Computed values

HSEsol gives La substituting for V (12-fold site) in V5Se4 (I4/m) (1 in 15) a density of electronic states g(E) within roughly 0.4 eV on either side of the Fermi level of 0.482 states/eV per atom. r²SCAN+SOC predicts that a neutral Zr vacancy (next to 3 Pd, 12 Zn and 1 Zr) in Zr3PdZn8 (Cm) (36-atom cell) has a density of electronic states g(E) within roughly 0.4 eV on either side of the Fermi level of 0.575 states/eV per atom. r2SCAN meta-GGA predicts that manganese incorporated on the iron sublattice (next to 2 Al and 12 Fe) in Fe3Al (P4/mmm) (1/24 substitution) has a density of electronic states g(E) within roughly 0.4 eV on either side of the Fermi level of 0.554 states/eV per atom, a near-EF spin polarization of -34.65 %, a net μ_spin per cell of 59.27 μB and a highest spin magnetic moment among all atomic sites of 3.058 μB. r²SCAN+SOC gives W3VS7Te (P1) (remark: doubtful) a density of electronic states g(E) within roughly 0.4 eV on either side of the Fermi level of 0.298 states/eV per atom.